DFT results

HSE06 ΔSCF on r2SCAN+rVV10 geometries run on α-cristobalite SiO₂(101) surface with 4.9 single silanol groups per nm², Cl atom (in CH3AlCl; bonded to Al; accepting an H bond from O) of the adsorbed product of the step O-H* + AlMe2Cl → O-AlMeCl* + CH4, coverage 0.61 × 10¹⁴ cm⁻² (remark: its lab check passed, but had no case like this; the product may have lower forms) finished: BE(Cl 2p3/2) relative to E_vac of the surface prior to adsorption (single-line experimental calibration) = 204.85 eV
PBEsol ΔSCF on r2SCAN+rVV10 geometries run on clean Ru(0001), Cl atom (in Cl2MoO; bonded to Mo) of the adsorbed product of the step MoO2Cl2 → MoOCl2* + O*, coverage 0.99 × 10¹⁴ cm⁻² (remark: its lab check passed, but had no case like this; the product may have lower forms) finished: Cl 2p3/2 XPS peak position on a Fermi-referenced binding-energy scale calibrated with one measured line = 198.11 eV